First-principles data

At the HSE06 level, an interstitial Ta atom in monoclinic ordered Sc<sub>0.125</sub>Al<sub>0.875</sub>N in Cm (ordered alloy) (remark: a lower state may be missing; spin-orbit coupling matters here, and is left out; less sure for a partly filled d or f shell; a charge may not be stable; the host's gap may be too narrow; this method missed its lab check) shows a transition level above valence band (-1/-2) of 5.15 eV, a transition level below conduction band (-1/-2) of 0.19 eV, a transition level above valence band (-2/-3) of 5.31 eV and a transition level below conduction band (-2/-3) of 0.03 eV.
At the HSE06 level, an O self-interstitial paired with a S dopant on an O site in quartz (SiO<sub>2</sub>) in P3<sub>2</sub>21 (lowest-energy structure taken separately for each charge) (remark: not checked against measurements) shows a transition level above valence band (0/-2) of 5.18 eV, a pressure coefficient of the transition level's height above the valence band (0/-2) of 60 meV/GPa and a pressure coefficient of the transition level's depth below the conduction band (0/-2) of 45 meV/GPa.